DFT results

## La5YNi4Au4 in No. 2
r²SCAN results
DOS near E_F (about ±0.4 eV): 0.699 states/eV per atom
formation energy referenced to the C2/m phases of La3Ni2Au2 and Y3Ni2Au2: 9.122 meV per atom

## LaY5Al4 in P4/mmm
HSE12 results
DOS near E_F (about ±0.2 eV): 0.421 states/eV per atom

## Ag2SnTiS4 in No. 31
HISS results
calculated band-gap energy: 2.1 eV

## ordered Hf0.25Zr0.75N in No. 12, C substituting for N (next to 1 Hf and 5 Zr), 25% C
optB88-vdW results
DOS near E_F (about ±0.4 eV): 0.287 states/eV per atom

## SrCa4MgO6 in No. 12
GGA-PBEsol results
ΔE_f: -2.9 eV per atom

## BiSbTe3 in No. 160
r2SCAN+D3(BJ) results
ΔE_f: -0.2 eV per atom

## In4GeSb2Se in Fmm2
r²SCAN results
atomic volume: 32 Å³/atom

## CaCu2Al2 in No. 139
HISS results
calculated band-gap energy: 0.0 eV